{"formula": "slab model of the antipolar orthorhombic Pbca ZrO₂ (001) surface (free-standing, 5 cation layers)", "case": "orientation given in the axes of a 10.1 × 5.3 × 5.1 Å cell, both faces clean", "xc": "PBEsol on r²SCAN+rVV10 geometries", "remark": "not checked against measurements", "γ_surf (mean of both faces) [J m-2]": 1.69, "total energy relative to the bulk m-phase (P21/c) [meV per cation]": 598.3, "bulk energy difference ΔE, parent phase minus monoclinic (P21/c) phase [meV per cation]": 41.0, "vacuum-level difference ΔE_vac between the two sides (absolute value) [eV]": 0.00}
{"formula": "a free-standing (101) film of 4 cation layers cut from polar orthorhombic (Pca21) Hf0.5Zr0.5O2", "case": "polar axis c, Hf and Zr in alternate planes, with 1 × (OH⁻ added on the positive face and H⁺ added on the negative face) per 37 Å² cell", "xc": "LDA on r²SCAN+rVV10 geometries", "remark": "not checked against measurements", "γ_surf (mean of both faces, relative to the crystal and free H2O at 0 K) [J m-2]": 1.34, "E_form from bulk monoclinic P21/c and free molecular H₂O at 0 K [meV per cation]": 813.6, "bulk energy difference ΔE, parent phase minus monoclinic (P21/c) phase [meV per cation]": 43.3, "total-energy change per pair of compensating surface charges, relative to the bare film, with H₂O consumed (negative if favored) [eV]": -2.642}
{"formula": "unsupported 6-cation-layer HfO₂ (010) slab cleaved from the monoclinic P21/c phase", "case": "double-sided NH₃ adsorption, 2 per side per 26 Å² cell", "xc": "r²SCAN on r²SCAN+rVV10 geometries", "remark": "not checked against measurements", "γ_surf (mean of both faces, relative to the crystal and free NH3 at 0 K) [J m-2]": 0.73, "E_form from bulk monoclinic P21/c and free molecular NH₃ at 0 K [meV per cation]": 199.9, "average adsorption energy E_ads per NH₃ molecule, referenced to the clean slab (negative if favourable) [eV]": -0.686}
{"formula": "free-standing (01-11) film of 6 cation layers cut from hexagonal (P-3m1) La2O3", "case": "orientation referred to a 3.9 Å × 3.9 Å × 6.1 Å cell, 2×1 periodic cell, after adsorption of 1 NH₃ per 55 Å² on each face", "xc": "r²SCAN on r²SCAN+rVV10 geometries", "remark": "not checked against measurements", "γ_surf (mean of both faces, relative to the crystal and free NH3 at 0 K) [J m-2]": 0.53, "energy relative to the bulk hexagonal (P-3m1) phase and free NH3 at 0 K [meV per cation]": 151.4, "average adsorption energy E_ads per NH₃ molecule, referenced to the clean slab (negative if favourable) [eV]": -0.749}